{"compound": "Cu3In(0001)", "space_group": "P63/mmc, hexagonal", "system": "10.7 Å film", "method": "DFT-PBEsol", "work function [eV]": 4.70}
{"compound": "MgAgSn(110)", "space_group": "I4/mmm, tetragonal", "system": "9.0 Å film", "method": "DFT-HSE06", "work function [eV]": 3.97}